Computed values

NpNi2Si2 in I4/mmm, 237Np Mössbauer spectrum
functional: DFT-r2SCAN
isomer shift (IS) at the Np site relative to NpAl2: 7 mm/s

MnNpSe5Sr2 in Cmc21, No. 36, 237Np Mössbauer resonance
functional: r2SCAN+rVV10
isomer shift (IS) at the Np site relative to NpAl2: 2 mm/s

Li7NpO6 in R3, No. 146, 237Np Mössbauer resonance
functional: DFT-r2SCAN
isomer shift (IS) at the Np site relative to NpAl2: -39 mm/s

In3NpTe6Y2 in C2/m, No. 12, 237Np Mössbauer resonance
functional: r2SCAN+rVV10
isomer shift (IS) at the Np site relative to NpAl2: 24 mm/s

CeNp2Se6Tl2 in C2/m, No. 12, 237Np Mössbauer resonance
functional: r2SCAN+rVV10
isomer shift (IS) at the Np site relative to NpAl2: 15 mm/s

InNp2Rh2 in P4/mbm, No. 127, 237Np Mössbauer resonance
functional: DFT-r2SCAN
isomer shift (IS) at the Np site relative to NpAl2: -7 mm/s

F6HNp in C2/m, No. 12, 237Np Mössbauer resonance
functional: r2SCAN+rVV10
isomer shift (IS) at the Np site relative to NpAl2: -35 mm/s

Br6K2Np in P-31m, No. 162, 237Np Mössbauer resonance
functional: r2SCAN+rVV10
isomer shift (IS) at the Np site relative to NpAl2: -2 mm/s